DFT-r2SCAN run on LaNb2Al4 (space group I4/mmm) finished: density of states within about 0.2 eV of the Fermi energy = 0.799 states/eV per atom
DFT-PBEsol run on LaRuZn (space group P-62m), (10-10) surface, 18.0 Å film finished: density of states within about 0.2 eV of the Fermi energy = 0.522 states/eV per atom
DFT-PBEsol run on CaSc4Pd5, (110) film, film thickness ~9 Å, plane indexed on the ordered lattice finished: density of states within about 0.2 eV of the Fermi energy = 0.619 states/eV per atom
DFT-r2SCAN run on Co2Ag (space group P-3m1), (10-10) surface, 6.8 Å film finished: density of states within about 0.2 eV of the Fermi energy = 0.690 states/eV per atom, near-EF spin polarization = -63.30 %, highest spin magnetic moment among all atomic sites = 2.083 Bohr magnetons